First-principles data

At the r2SCAN+rVV10 level, a bilayer of H-MoSeTe (Se-Mo-Te from the bottom) on H-MoSeTe (Te-Mo-Se from the bottom) in AbA BcB stacking (stacking sequence read from the bottom up, capital letters denote anions) (remark: not checked against measurements) shows a sheet density of electrons donated by the lower layer to the upper layer of 2.16 ×10¹² cm⁻².